| Compound | Case | Theory | Remark | Result |
|---|---|---|---|---|
| silicon (100) surface (2×1) whose dimers each carry one hydrogen atom and one OH group, with all the groups on the same side of the row | surface Si atom (bonded to H and 2 Si, and to C of the adsorbate; 1.4 Å below the adsorbate-free surface's top heavy atom) beside reacted hexafluoroacetylacetone (enol) (inserted into a surface Si-Si bond), adsorbed at an areal density of 0.85/nm² | HSE06 ΔSCF on r2SCAN+rVV10 geometries | its lab check passed, but had no case like this; other products may be lower | silicon 2p3/2 ionisation energy referred to the adsorbate-free surface's vacuum level after calibration against a single measured line 104.39 eV; Si 2p3/2 binding energy shift relative to the substrate peak 0.71 eV |
| dried amorphous SiO2 substrate with exposed, strained silicon sites and 1.4 × 10¹⁴ free OH groups per cm² | surface Si atom (bonded to 3 O, and to F of the adsorbate; 1.5 Å below the adsorbate-free surface's top heavy atom) beside reacted BF3 (split into BF2 (on O) and F (on Si)), adsorbed at an areal density of 0.69/nm² | HSE06 ΔSCF on r2SCAN+rVV10 geometries | its lab check passed, but had no case like this; one small patch, and a learned potential made the glass; the surface is metastable, as it has a lower form; other products may be lower | silicon 2p3/2 ionisation energy referred to the adsorbate-free surface's vacuum level after calibration against a single measured line 109.37 eV; Si 2p3/2 binding energy shift relative to the substrate peak 0.52 eV |
| bare (010) surface of NiSi (space group Pnma, b < a and b < c) | surface Si atom (bonded to 4 Ni and Si, and to Cl and Mo of the adsorbate; 0.1 Å above the adsorbate-free surface's top heavy atom) beside intact adsorbed MoO2Cl2, adsorbed at an areal density of 0.89/nm² | r2SCAN ΔSCF on r2SCAN+rVV10 geometries | its lab check passed, but had no case like this; the thin slab distorts; the surface is metastable, as it has a lower form | Si 2p3/2 binding energy (referenced to the Fermi level, calibrated to one measured line) 100.03 eV; Si 2p3/2 binding energy shift relative to the substrate peak 0.47 eV; Si 2p3/2 XPS shift due to initial-state effects, measured from the substrate's own peak 0.34 eV; core-hole screening contribution to the Si 2p3/2 BE shift relative to the substrate signal 0.13 eV |
| amorphous Si3N4 with 4.3 NH2 and 4.3 NH per nm² | - | HSE06 ΔSCF on r2SCAN+rVV10 geometries | its lab check passed, but had no case like this; one small patch, and a learned potential made the glass; the surface is metastable, as it has a lower form | binding energy Eb of the 2p3/2 level of interior silicon approximately 5 Å deep (with respect to the vacuum level, aligned to one measured peak) 105.27 eV; binding energy Eb of the 1s level of interior nitrogen approximately 5 Å deep (with respect to the vacuum level, aligned to one measured peak) 401.07 eV |
| pristine CoSi2(111) terminated by a complete Si–Co–Si triple layer | surface Si atom (bonded to 3 Co and 3 Si, and to N of the adsorbate; 0.1 Å below the adsorbate-free surface's top heavy atom) beside intact adsorbed MeNH2, adsorbed at an areal density of 0.91/nm² | RPBE ΔSCF on r2SCAN+rVV10 geometries | its lab check passed, but had no case like this | Si 2p3/2 binding energy (referenced to the Fermi level, calibrated to one measured line) 99.58 eV; Si 2p3/2 binding energy shift relative to the substrate peak 0.09 eV |